Calculations on Ti4Mn3Ru in Pmmm with MACE-MPA-0 (machine-learned potential) yield a mean atomic volume of 14 Å^3/atom. With HSE12s, we obtain for FeInO4 in I41md (with the lattice vectors of FeAlO4) a calculated E_g of 1.3 eV.